Computed values

SiCH3 adsorbed on Mo(110) was studied in rev-vdW-DF2, where its nearest-neighbour Si_ads–Mo_surf distance equals 2.47 Å, its d(C–H) in the adsorbate equals 1.10 Å and its d(C–Si) in the adsorbate equals 1.89 Å.